First-principles data

lead dioxide (#141)
functional: r2SCAN meta-GGA
m* of holes parallel to the (001) plane: 2.2 mₑ
c-axis hole mass m_h,c: 6.1 mₑ

Fe1 Mg3 O8 Si2 (#14)
functional: r²SCAN+U
m_h* (3° from a): 33 mₑ

Nb1 Ni2 Sc1 Sn2 (#160)
functional: r2SCAN meta-GGA
m* of holes parallel to the (001) plane: 0.91 mₑ
c-axis hole mass m_h,c: 11 mₑ

As1 Cr1 Cu1 O6 (#102)
functional: r²SCAN+U
m* of holes parallel to the (001) plane: 2.7 mₑ
c-axis hole mass m_h,c: 5.1 mₑ

As2 In1 K1 Sr1 (#12)
functional: r²SCAN+rVV10
effective mass of holes in the b direction: 0.21 mₑ
m_h* (4° from a): 2.3 mₑ

Cu1 S2 V1 (#160)
functional: r2SCAN meta-GGA
m* of holes parallel to the (001) plane: 3.1 mₑ
c-axis hole mass m_h,c: 3.5 mₑ

cobalt hureaulite (Co5(HPO4)2(PO4)2·4H2O)
functional: r²SCAN+U
effective mass of holes in the b direction: 27 mₑ
effective mass of holes at 4° to the c-axis: 31 mₑ
m* of holes at 4° from the normal to (100): 49 mₑ

Cs2 O9 V4 (#84)
functional: r²SCAN+U
m* of holes parallel to the (001) plane: 12 mₑ

Mn1 O6 Pt2 (#162)
functional: r2SCAN meta-GGA
m* of holes parallel to the (001) plane: 3.7 mₑ
c-axis hole mass m_h,c: 3.0 mₑ

Ba3 O7 U2 (#5)
functional: r²SCAN+U
effective mass of holes in the b direction: 1.9 mₑ
c-axis hole mass m_h,c: 1.9 mₑ

platinum(IV) iodide (#61)
functional: r²SCAN+rVV10
c-axis hole mass m_h,c: 1.6 mₑ
m_h* (∥ a): 2.5 mₑ
effective mass of holes in the b direction: 3.4 mₑ

Zn2Al3CrO8 (R-3m)
functional: r²SCAN+U
m* of holes parallel to the (001) plane: 7.2 mₑ
c-axis hole mass m_h,c: 15 mₑ

CoC4O4·4H2O (#15)
functional: r²SCAN+U+rVV10
effective mass of holes at 4° to the c-axis: 1.4 mₑ
effective mass of holes in the b direction: 2.1 mₑ
m* of holes at 4° from the normal to (100): 5.2 mₑ

Ag1 Gd1 Ra1 Se3 (#63)
functional: r²SCAN+rVV10
m_h* (∥ a): 0.41 mₑ
c-axis hole mass m_h,c: 0.99 mₑ
effective mass of holes in the b direction: 1.3 mₑ

I2 Pb2 Se1 (#166)
functional: r²SCAN+rVV10
m* of holes parallel to the (001) plane: 0.37 mₑ
c-axis hole mass m_h,c: 0.72 mₑ

Ag1 S5 Se1 (#2)
functional: r²SCAN+rVV10
effective hole mass 3° away from the [110] direction: 0.53 mₑ
effective hole mass 13° away from the [101] direction: 4.5 mₑ
effective hole mass 10° away from the [1−1−1] direction: 6.7 mₑ

Li14 Mn2 S9 (#147)
functional: r2SCAN meta-GGA
m* of holes parallel to the (001) plane: 6.1 mₑ
c-axis hole mass m_h,c: 1.7 mₑ

Cs2 I4 Sn1 (#139)
functional: r²SCAN+rVV10
m* of holes parallel to the (001) plane: 0.082 mₑ

As2 K6 Pd1 (#166)
functional: r²SCAN+rVV10
m* of holes parallel to the (001) plane: 2.4 mₑ
c-axis hole mass m_h,c: 5.0 mₑ

Ra2CmO4 (#55)
functional: r2SCAN meta-GGA
c-axis hole mass m_h,c: 1.8 mₑ
m_h* (∥ a): 8.2 mₑ

Cl5 Cs2 F1 Si1 (#107)
functional: r²SCAN+rVV10
m* of holes parallel to the (001) plane: 1.5 mₑ

O7 Pb3 Ti2 (#139)
functional: r2SCAN meta-GGA
m* of holes parallel to the (001) plane: 0.40 mₑ
c-axis hole mass m_h,c: 2.8 mₑ

La2TiVO6 (P21/c)
functional: r²SCAN+U
effective mass of holes in the b direction: 3.7 mₑ
m_h* (∥ a): 4.8 mₑ
hole effective mass perpendicular to the ab plane: 38 mₑ

Al1 Er1 O6 Te1 (#163)
functional: r2SCAN meta-GGA
m* of holes parallel to the (001) plane: 5.2 mₑ
c-axis hole mass m_h,c: 2.4 mₑ

C9H7N3OS (P-1)
functional: r²SCAN+rVV10
effective hole mass 23° away from the [101] direction: 6.0 mₑ
effective hole mass 11° away from the [1−1−1] direction: 7.0 mₑ
hole effective mass at 26° from the normal to the ac plane: 12 mₑ

La2 Na3 S6 Y1 (#12)
functional: r2SCAN meta-GGA
hole effective mass perpendicular to the ab plane: 1.1 mₑ
effective mass of holes in the b direction: 2.2 mₑ
m_h* (∥ a): 2.3 mₑ

yttrium oxyhydroxide (#11)
functional: r2SCAN meta-GGA
m_h* (∥ a): 0.97 mₑ
effective mass of holes in the b direction: 1.4 mₑ
hole effective mass perpendicular to the ab plane: 16 mₑ

RbCuNb3Cl9 (P-1)
functional: r2SCAN meta-GGA
effective hole mass 13° away from the [111] direction: 22 mₑ
hole effective mass at 19° from the b axis: 38 mₑ

Cr1 In3 Mg2 S8 (#166)
functional: r2SCAN meta-GGA
m* of holes parallel to the (001) plane: 1.5 mₑ
c-axis hole mass m_h,c: 9.4 mₑ

Ba3CeHf2O9 (P-3m1)
functional: r2SCAN meta-GGA
m* of holes parallel to the (001) plane: 2.2 mₑ
c-axis hole mass m_h,c: 1.9 mₑ

F8 Ga1 Na2 V1 (#65)
functional: r²SCAN+U
m_h* (∥ a): 34 mₑ

Ag1 H3 Rb2 (#69)
functional: r²SCAN+rVV10
m_h* (∥ a): 1.6 mₑ
effective mass of holes in the b direction: 2.1 mₑ
c-axis hole mass m_h,c: 5.5 mₑ